Crystal & Symmetry & System & Functional & Remark & Result \\
\hline
Ca$_{3}$SF$_{3}$ & R$\bar{3}$ & 300 K & r²SCAN & - & lattice contribution to the thermal conductivity 4.2 W/mK; lattice contribution to thermal conductivity in the isotopically pure limit 4.2 W/mK; κ$_{L}$ at 100 nm grain size 3.3 W/mK; lattice contribution to the thermal diffusivity 2.0 mm²/s; volumetric heat capacity at constant volume 2.06 MJ/(m³ K); heat-capacity-weighted anharmonic linewidth (% of frequency) 2.4 \\
lanthanum oxycarbonate (La$_{2}$O$_{2}$(CO$_{3}$)) & Ama2 & n-type carriers & r2SCAN with spin–orbit coupling & - & Seebeck coefficient at 600 K and a carrier concentration of 1e+18 cm⁻³ -694 uV/K; Seebeck coefficient at 600 K and a carrier concentration of 1e+19 cm⁻³ -496 uV/K; Seebeck coefficient at 600 K and a carrier concentration of 1e+20 cm⁻³ -300 uV/K; Seebeck coefficient at 600 K and a carrier concentration of 1e+21 cm⁻³ -116 uV/K \\
Sc$_{2}$RuSi$_{2}$ (scandium ruthenium silicide) & C2/m & - & r²SCAN & - & SC gap 0.083 meV; London penetration depth λ$_{L}$ 110 nm; ξ 380 nm; phonon-enhanced Sommerfeld coefficient 10 mJ/(K² mol of formula units); electronic density of states N(E$_{F}$) for both spin directions 0.62 per eV per atom; plasma frequency 2.1 eV \\
La2ScTiO6 & P21/c & - & r2SCAN+U & - & single-axis rms displacement u$_{rms}$ (La, 0 K) 0.034 Å; single-axis rms displacement u$_{rms}$ (Sc, 0 K) 0.039 Å; single-axis rms displacement u$_{rms}$ (Ti, 0 K) 0.038 Å; single-axis rms displacement u$_{rms}$ (O, 0 K) 0.059 Å \\
pyrite-type tin dioxide & - & - & r²SCAN & - & position of the strongest infrared absorption band 471 cm^-1; integrated intensity of the strongest infrared absorption band 1516 km/mol; sum of IR intensities 2340 km/mol; highest polar LO phonon frequency 693 cm^-1 \\
indium monoxide (InO) & I4/mmm & 300 K & r²SCAN & - & percentage ratio of third-order to harmonic forces under classical thermal sampling 18; % of heat-carrying phonon scattering from 4ph processes 6; percent of lattice heat conduction due to interband phonon tunneling 1 \\
Ag$_{3}$TaTe$_{4}$ (silver tantalum telluride) & P$\bar{4}$3m & - & HSE06 with spin–orbit coupling & - & intrinsic Seebeck coefficient at 900 K with DOS scattering 868 uV/K \\
titanium tribromide (TiBr$_{3}$) & P$\bar{1}$ & - & r2SCAN+U+rVV10 and HSE06 & - & electronic contribution to the dielectric constant 4.06; ionic contribution to the dielectric constant 2.70; n 2.01; birefringence δ 0.239; below-bandgap Fresnel reflectance 0.113; high-frequency polarizability α$_{∞}$ 13.8 Å³ per formula unit \\
ordered HgTe$_{0.75}$S$_{0.25}$ & P$\bar{4}$m2 & n-type carriers & HSE06 with spin–orbit coupling & - & maximum PF/τ at 300 K 1.0 ×10¹⁰ W/(m K² s); maximum PF/τ at 600 K 2.4 ×10¹⁰ W/(m K² s); maximum PF/τ at 900 K 4.3 ×10¹⁰ W/(m K² s) \\
10H-silicon carbide & P3m1 & 300 K & r²SCAN & - & ω at 50% κ$_{ph}$ accumulation (100 nm grains) 299 cm^-1; ω at 90% κ$_{ph}$ accumulation (100 nm grains) 463 cm^-1 \\
Gd$_{2}$HfO$_{5}$ (gadolinium hafnium oxide) & Pnma & 300 K & r²SCAN & - & lattice contribution to the thermal conductivity 6.0 W/mK; lattice contribution to thermal conductivity in the isotopically pure limit 6.1 W/mK; κ$_{L}$ at 100 nm grain size 3.5 W/mK; lattice contribution to the thermal diffusivity 2.7 mm²/s; volumetric heat capacity at constant volume 2.27 MJ/(m³ K); heat-capacity-weighted anharmonic linewidth (% of frequency) 2.5 \\
zinc tin arsenide (ZnSnAs$_{2}$) & R3m & - & r2SCAN+rVV10 & without LO-TO splitting & ω$_{max}$(Γ) 246 cm^-1 \\
BaSF & C2/m & n-type carriers & r2SCAN with spin–orbit coupling & - & Seebeck coefficient at 600 K and a carrier concentration of 1e+18 cm⁻³ -750 uV/K; Seebeck coefficient at 600 K and a carrier concentration of 1e+19 cm⁻³ -552 uV/K; Seebeck coefficient at 600 K and a carrier concentration of 1e+20 cm⁻³ -355 uV/K; Seebeck coefficient at 600 K and a carrier concentration of 1e+21 cm⁻³ -166 uV/K \\
SiAs4Te7 & P-3m1 & - & r2SCAN+rVV10 & has imaginary modes; without LO-TO splitting & ω$_{max}$(Γ) 253 cm^-1 \\
Sr2Cu3O5 & Cmmm & - & r²SCAN & - & single-axis rms displacement u$_{rms}$ (Sr, 0 K) 0.038 Å; single-axis rms displacement u$_{rms}$ (Cu, 0 K) 0.040 Å; single-axis rms displacement u$_{rms}$ (O, 0 K) 0.059 Å \\
SrCaSeS & R3m & 300 K & r2SCAN+rVV10 & - & ω at 50% κ$_{ph}$ accumulation (100 nm grains) 82 cm^-1; ω at 90% κ$_{ph}$ accumulation (100 nm grains) 152 cm^-1 \\
CaGeO3 wollastonite & P-1 & - & r²SCAN & - & specific heat at constant volume at 298 K 0.584 kJ/(kg K) \\
BaGe(AsO$_{4}$)$_{2}$ & C2/m & - & r²SCAN & - & position of the strongest infrared absorption band 762 cm^-1; integrated intensity of the strongest infrared absorption band 1637 km/mol; sum of IR intensities 7300 km/mol; highest polar LO phonon frequency 965 cm^-1 \\
Mg3CdO4 & Cmmm & - & r²SCAN & - & single-axis rms displacement u$_{rms}$ (Mg, 0 K) 0.050 Å; single-axis rms displacement u$_{rms}$ (Cd, 0 K) 0.033 Å; single-axis rms displacement u$_{rms}$ (O, 0 K) 0.054 Å \\
GeTe2 & I-42d & at 600 K & r2SCAN+rVV10 & - & phonon frequency at which cumulative κ$_{lat}$ reaches 50% of the total 29 cm^-1; phonon frequency at which cumulative κ$_{lat}$ reaches 90% of the total 80 cm^-1 \\
MgZnS2 & Pna21 & at 600 K & r²SCAN & - & lattice contribution to the thermal conductivity along a within one grain of size 100 nm 3.1 W/mK; κ$_{L}$ along b in a single 100 nm grain 3.2 W/mK; κ$_{L}$ ∥ c (within one 100 nm grain) 3.6 W/mK \\
lead sesquioxide (Pb$_{2}$O$_{3}$) & P2$_{1}$/c & - & r2SCAN with spin–orbit coupling & The undoped crystal's own electrons and holes change the coefficient by 10 μV/K or more up to 10¹⁸ per cm³ at 900 K, and the second set's often at heavier doping and lower temperature too. Those values hang on the gap, and on giving electrons and holes the same relaxation time. r2SCAN usually makes a gap too narrow. HSE06 gives these bands a gap of 1.97 eV & intrinsic Seebeck coefficient at 900 K with DOS scattering -665 uV/K \\
Zn2SnSiP4 & I-4 & - & r²SCAN & - & largest squared electromechanical coupling factor for thickness-shear vibration 0.0 %; highest e$_{31}$,f under substrate clamping 0.04 C/m2; maximum energy harvesting figure of merit 0 GPa \\
alpha-PbBiVO$_{5}$ & - & - & r²SCAN & - & largest phonon frequency in the Brillouin zone 896 cm^-1; zone-center wavenumber ν$_{LO}$ of the highest longitudinal mode 896 cm^-1; average phonon frequency ⟨ω⟩ 311 cm^-1; Debye characteristic temperature from the first moment of the phonon spectrum 597 K; largest phonon band gap 185 cm^-1; phonon zero-point energy E$_{ZP}$ 57.9 meV/atom \\
defect chalcopyrite CdAl2Te4 & I-4 & - & r2SCAN and r2SCAN+rVV10 & signs depend on the cell's orientation & optical-phonon contribution to the Pockels tensor element r$_{41}$ -0.78 pm/V; optical-phonon contribution to the Pockels tensor element r$_{63}$ -0.20 pm/V; optical-phonon contribution to the Pockels tensor element r$_{51}$ -0.02 pm/V; optical-phonon contribution to the Pockels tensor element r$_{13}$ -0.06 pm/V \\
Ag2CdSnSe2S2 & Fmm2 & - & r2SCAN and r2SCAN+rVV10 & - & highest polar LO phonon frequency 337 cm^-1 \\
ZrSe$_{2}$S & P2$_{1}$/m & - & HSE06 with spin–orbit coupling & - & intrinsic carrier concentration at 600 K 1.1e+15 cm^-3; intrinsic carrier concentration at 900 K 1.2e+17 cm^-3 \\
CdIn$_{2}$SiAs$_{4}$ & I$\bar{4}$2m & - & r2SCAN+rVV10 and r2SCAN & - & largest squared electromechanical coupling factor for thickness-shear vibration 0.1 %; highest e$_{31}$,f under substrate clamping 0.09 C/m2; maximum energy harvesting figure of merit 0.1 GPa \\
LaPdSbO$_{6}$ & P312 & p-type conduction & HSE06 with spin–orbit coupling & - & Seebeck coefficient at 900 K and a carrier concentration of 1e+18 cm⁻³ 847 uV/K; Seebeck coefficient at 900 K and a carrier concentration of 1e+19 cm⁻³ 649 uV/K; Seebeck coefficient at 900 K and a carrier concentration of 1e+20 cm⁻³ 451 uV/K; Seebeck coefficient at 900 K and a carrier concentration of 1e+21 cm⁻³ 255 uV/K \\
PdK2RbF5 & P4/mbm, no. 127 & electron carriers & r2SCAN with spin–orbit coupling & The electrons are so heavy that they may hop rather than move in bands, which the calculation assumes & maximum PF/τ at 300 K 3.3 ×10¹⁰ W/(m K² s); maximum PF/τ at 600 K 1.9 ×10¹⁰ W/(m K² s); maximum PF/τ at 900 K 1.3 ×10¹⁰ W/(m K² s) \\
Sr$_{3}$ZnO$_{4}$ (strontium zinc oxide) & Cmmm & n-type carriers & HSE06 with spin–orbit coupling & - & Seebeck coefficient at 300 K and a carrier concentration of 1e+18 cm⁻³ -353 uV/K; Seebeck coefficient at 300 K and a carrier concentration of 1e+19 cm⁻³ -168 uV/K; Seebeck coefficient at 300 K and a carrier concentration of 1e+20 cm⁻³ -48 uV/K \\
Mg$_{2}$Ga$_{2}$Se$_{2}$S$_{3}$ & P$\bar{3}$m1 & - & r2SCAN+rVV10 & - & largest phonon frequency in the Brillouin zone 462 cm^-1; average phonon frequency ⟨ω⟩ 206 cm^-1; Debye characteristic temperature from the first moment of the phonon spectrum 396 K; largest phonon band gap 47 cm^-1; phonon zero-point energy E$_{ZP}$ 38.4 meV/atom; specific heat at constant volume at 298 K 0.462 kJ/(kg K) \\